crystal  space group  case  theory  remark  defect–dislocation binding energy for q = 0, positive for attraction [eV]
cubic Si  Fd-3m  palladium interstitial at the 90° Shockley partial, Burgers vector 1/6⟨112⟩, line along ⟨110⟩, glide plane (111), core structure: glide set, with the double-period reconstruction, one defect per 15.4 Å of line  dielectric-dependent r2SCAN hybrid on r2SCAN geometries  the same calculation in r2SCAN missed its lab check  0.83